Simulation summary

PBEsol on HSE06 bands with spin–orbit coupling gives 2H-SiC (space group P63mc) (+3% biaxial strain in the (0001) plane) (remark: doubtful) a directionally averaged electron mobility in the plane of the applied strain at T = 300 K of 769.7 cm2/V·s, an orientation-averaged mobility of holes at 300 K of 480.4 cm2/V·s and an average μh in the strain plane at 300 K of 217.7 cm2/V·s. As measured, unstrained SiC (4H) has a hole mobility of 120 cm²/(V s) (300 K, maximum). As measured, unstrained SiC (phase not stated) has an electron mobility of 400 cm²/(V s).